Simulation summary

We ran DFT-r2SCAN on the (110) facet of LiSi2N3 in Cmc2_1 (13.8 Å thick layer) and found that its average nearest-neighbor distance is 1.745 Å, its slab thickness between the outermost nuclei is 12.43 Å and its shortest nearest-neighbor distance is 1.632 Å.

When Hg3Mg3Se4S2 in Cm is calculated with DFT-PBEsol, the theoretical band gap E_g is 0.40 eV.

We ran DFT-PBEsol on the (110) facet of cesium potassium manganese hydride (CsKMnH6) in F-43m (6.0 Å thick layer) and found that its net magnetization is 0.33 μB/atom.

When the (110) surface of MgCdO2 in P4/mmm (11.5 Å film) is calculated with DFT-PBE, the surface energy per unit area is 0.46 J m⁻².

We ran DFT-PBEsol on the (110) facet of tetragonal AGS (8.0 Å thick layer) and found that its electron affinity χ is 4.31 eV.

We ran DFT-PBEsol on Ga5PAs2Sb2 in R3m and found that its volume is 24.4 A^3/atom.

We ran MACE-MPA-0 (machine-learned potential) on a 2D slab of tungsten molybdenum telluride (WMoTe4) in Pmn2_1 (number of layers: 4) (remark: doubtful: it includes the strain energy of another functional's geometry) and found that its energy of cleavage is -0.14 J m⁻².

We ran DFT-r2SCAN on the (100) facet of tin germanide (Sn3Ge2) in P4/mbm (4.0 Å thick layer) and found that its density of electronic states g(E) within roughly 0.2 eV on either side of the Fermi level is 0.377 states/eV per atom.